Simulation summary

Compound, Symmetry, Functional, Shear modulus [GPa], Young's modulus [GPa]
Mg6VO8 (magnesium vanadium oxide), Fm-3m, r2SCAN+U, 95, 235